DFT results

Task: estimate the DFT (r2SCAN) result for Sc7CuS5 [Cmcm].
Answer: formation energy -1.68 eV/atom

Task: estimate the DFT (r2SCAN) result for YCa5 [P4/mmm].
Answer: largest spin moment within a sphere 0.55 μB

Task: estimate the r²SCAN+rVV10 result for Dy2KCl7 [P21/c].
Answer: elastic constant (C46) -0.3 GPa

Task: estimate the DFT (r2SCAN) result for PdCoSc2 [Fm-3m].
Answer: largest spin moment within a sphere 1.53 μB

Q: What does DFT (r2SCAN) give for InZnTi4C2 [P-6m2]?
A: The volume is 14.4 Å³/atom.

Q: What does r²SCAN+rVV10 give for Tl2AgSrCl5 [Cmc21]?
A: The mean Bader charge (Tl) is 0.75 e, the mean Bader charge (Ag) is 0.56 e, the mean Bader charge (Sr) is 1.62 e and the mean Bader charge (Cl) is -0.74 e.

Q: What does DFT (r2SCAN) give for LiLuC2O6 [R-3]?
A: The hole mass (in the ab plane) is 1.8 m_e and the hole mass (along c) is 14 m_e.

Task: estimate the DFT (r2SCAN) result for Nb2RhPd6 [C2/m].
Answer: nearest neighbours (Nb–Pd) 2.67 Å, nearest neighbours (Nb–Rh) 2.68 Å and nearest neighbours (Pd–Pd) 2.68 Å